Pt₂Br₅ClI₂ in Cm | HSE06+D3(BJ) | computed band-gap energy: 1.03 eV
SnCuAs₂ in I4̄2d | MACE-MPA-0 (machine-learned potential) | elastic modulus C44: 26.19 GPa | ν_VRH: 0.349